Simulation summary

formula & symmetry & case & theory & remark & result \\
\hline
ordered Hf$_{0.5}$Zr$_{0.5}$O$_2$ & Pc & Ti atom occupying a Hf lattice site complexed with an Y atom occupying a Hf lattice site ($\mathrm{Ti_{Hf}}$–$\mathrm{Y_{Hf}}$), polar orthorhombic phase, Hf and Zr in alternate (001) planes, charge 0, spin 1/2, about C1 symmetry, nucleus: Y with 7 O at 2.14 to 2.55 Å, part of the defect, 4.67 Å from the atom with the most spin & PBEsol on HSE06 geometries & a lower, rearranged state exists & net spin within the atom's Voronoi cell 0.003 electrons \\
GaN & - & Cd atom occupying a Ga lattice site complexed with a F atom occupying a N lattice site ($\mathrm{Cd_{Ga}}$–$\mathrm{F_{N}}$), charge 0, spin 1/2, about C1 symmetry, nucleus: Cd with 3 N at 2.15 to 2.18 Å and 1 F at 2.36 Å, part of the defect, 3.13 Å from the atom with the most spin & HSE06 hybrid DFT & this charge is never the stable one & net spin within the atom's Voronoi cell 0.111 electrons; s-projected spin magnetization within the atom's PAW sphere 0.024 electrons; atomic p spin population ρ$_p$ (PAW sphere) 0.032 electrons; d-orbital spin population in the atom's PAW sphere 0.006 electrons; N$_f$↑ − N$_f$↓ in the atom's PAW sphere 0.002 electrons \\
Si & - & substitutional S complexed with substitutional Se ($\mathrm{S_{Si}}$–$\mathrm{Se_{Si}}$), charge +1, spin 1/2, about C3v symmetry, nucleus: Si with 4 Si at 2.35 to 2.36 Å, 4.62 Å from the atom with the most spin, mean of 3 alike & PBEsol on HSE06 geometries & probably depends on the cell's size; sensitive to the k-mesh & net spin within the atom's Voronoi cell 0.006 electrons \\
rutile SnO$_2$ & - & Ni atom occupying a Sn lattice site ($\mathrm{Ni_{Sn}}$), charge -2, spin 1, about D2h symmetry, nucleus: Sn with 6 O at 2.01 to 2.10 Å, 3.14 Å from the atom with the most spin, mean of 2 alike & PBEsol on HSE06 geometries & not a gapped ground state in this method & net spin within the atom's Voronoi cell -0.002 electrons \\